PET-OMat-S (machine-learned potential) run on PdCoIn4 [P4/mmm, no. 123] finished: volume = 21.2 Å³/atom
MACE-MPA-0 (machine-learned potential) run on Mg2LaZn2Sn2 [R-3m, no. 166] finished: volume = 23.0 Å³/atom
DFT (r2SCAN) run on Ni4Au [C2/m] finished: net magnetic moment = 0.57 μB/atom
DFT (PBEsol) run on ZnGeSbP [I2_12_12_1, no. 24] finished: bulk modulus = 64 GPa